Calculated properties

| Compound | Symmetry | Functional | Result |
|---|---|---|---|
| Ga₄Sb₂SeSn | I4̄2m | r2SCAN+rVV10 | D_calc 5.44 g/cm3; energy relative to competing phases 47 meV atom⁻¹; E_coh per atom 3.21 eV per atom |
| CaCoMgS₄Sn | Cmc2₁ | r²SCAN | D_calc 3.68 g/cm3; energy relative to competing phases 160 meV atom⁻¹; E_coh per atom 4.07 eV per atom |
| Si₅Ti₂ | P4/mbm | r²SCAN | D_calc 3.84 g/cm3; energy relative to competing phases 260 meV atom⁻¹; E_coh per atom 4.88 eV per atom; density of states at the Fermi level 0.61 per eV per atom |
| As₁₆O₄₁ | C2 | r²SCAN | D_calc 4.39 g/cm3; energy relative to competing phases 40 meV atom⁻¹; E_coh per atom 3.95 eV per atom |